DFT results

| Compound | Space group | System | Functional | Remark | Ionization energy [eV] |
|---|---|---|---|---|---|
| (010) monoclinic GaAlS2Se surface | Cm | 11.2 Å film | MS-PBEl | - | 6.15 |
| (010) triclinic BaIrO5 surface | P-1 | 11.6 Å film | HSE12s | - | 5.91 |
| monoclinic W3MoS7Se | Pm | two-dimensional crystal, 2 layers | HSE06@PBE | doubtful | 5.23 |
| AgAlO2 | I-42d | (110) surface, 5.2 Å film | r²SCAN+D3(BJ) | - | 5.82 |
| Janus SnSSe | P3m1 | two-dimensional crystal, 5 layers | rev-vdW-DF2 | doubtful | 6.56 |
| (010) monoclinic AcLaS4 surface | Cm | 12.9 Å film | DFT-PBEsol | - | 4.57 |
| (110) orthorhombic CaInBr3 surface | Cmcm | 8.0 Å film | DFT-r2SCAN | - | 6.07 |
| BaMgS2 | Pmmn | (010) surface, 12.5 Å film | HISS | - | 5.53 |
| (001) monoclinic CoPS surface | P21/c | 13.3 Å film | HISS | - | 6.06 |
| (11-20) rhombohedral Mg2STe surface | R3m | 10.6 Å film | mTASK | - | 5.85 |
| (100) tetragonal SrAgTeF surface | P4/nmm | 8.6 Å film | HISS | - | 3.87 |
| (100) tetragonal FrLiZnPo2 surface | I-4m2 | 6.8 Å film | r²SCAN+D3(BJ)-ATM | - | 4.03 |